- hexagonal zinc telluride in P63mc, No. 186, [11-20]–[0001] shear strain: +1.2%: AM05 E_strain 0.208 meV per atom, shear stress component 0.194 GPa
- rhombohedral ordered Sn0.5Ge0.125Si0.375 in R3m, No. 160, [1-100]–[0001] shear strain: +2.25%: hybrid DFT (HSE06) E_strain 1.428 meV per atom, shear stress component 0.738 GPa
- scheelite-type lutetium orthovanadate, [100]–[001] shear strain: +1.5%: DFT (PBEsol) E_strain 0.461 meV per atom, shear stress component 0.881 GPa
- cubic mercury telluride in F-43m, No. 216, under uniaxial strain of -1% in the [110] direction: DFT (r2SCAN) E_strain 0.363 meV per atom, uniaxial stress (tension positive) -0.351 GPa
- monoclinic silver zinc tin sulfide in Pc, No. 7, under biaxial strain of -0.75% in the (001) plane: PET-MAD-S 1.6 (machine-learned potential) E_strain 0.547 meV per atom, half-trace of the in-plane stress tensor (compression negative) -0.515 GPa
- B4 magnesium selenide, under uniaxial strain of +2.25% in the [1-100] direction: DFT (r2SCAN) E_strain 2.018 meV per atom, uniaxial stress (tension positive) 1.127 GPa
- monoclinic Zn5S2SeTe2 in Cm, No. 8, under biaxial strain of +1% in the (001) plane: DFT (PBEsol) E_strain 1.363 meV per atom, half-trace of the in-plane stress tensor (compression negative) 0.940 GPa
- cubic carbon in Fd-3m, No. 227, under uniaxial strain of +1.2% in the [111] direction: r2SCAN+D4 E_strain 3.049 meV per atom, uniaxial stress (tension positive) 14.32 GPa
- Mg2AsP7 in P1, -2% biaxial strain in the (001) plane: DFT (r2SCAN) E_strain 6.194 meV per atom, half-trace of the in-plane stress tensor (compression negative) -2.522 GPa
- SnGeSi6 in P-42m, -1.2% biaxial strain in the (001) plane: DFT (PBEsol) E_strain 2.801 meV per atom, half-trace of the in-plane stress tensor (compression negative) -1.759 GPa
- antifluorite dicalcium stannide, under uniaxial strain of -2% in the [001] direction: TM E_strain 3.499 meV per atom, uniaxial stress (tension positive) -1.320 GPa
- cubic GaMn2Ti in Fm-3m, No. 225, under biaxial strain of -1.2% in the (001) plane: MACE-MPA-0 (machine-learned potential) E_strain 2.120 meV per atom, half-trace of the in-plane stress tensor (compression negative) -2.080 GPa
- ilmenite-type ZnSnO3 in R-3, -1.5% biaxial strain in the (0001) plane: DFT (PBEsol) E_strain 5.752 meV per atom, half-trace of the in-plane stress tensor (compression negative) -5.446 GPa
- rhombohedral AlGa4P2As3 in R3m, No. 160, biaxially strained by +3% in the (0001) plane, cell otherwise fixed: DFT (r2SCAN) E_strain 22.76 meV per atom, half-trace of the in-plane stress tensor (compression negative) 5.207 GPa
- tetragonal PbSnHf4As6 in I-42m, No. 121, under biaxial strain of -0.8% in the (100) plane: DFT (PBEsol) E_strain 2.264 meV per atom, half-trace of the in-plane stress tensor (compression negative) -2.316 GPa
- monoclinic GaAlLi2I8 in C2, No. 5, +1.5% [001] uniaxial strain, lateral dimensions fixed: SevenNet-l3i5 (machine-learned potential) E_strain 0.192 meV per atom, uniaxial stress (tension positive) 0.087 GPa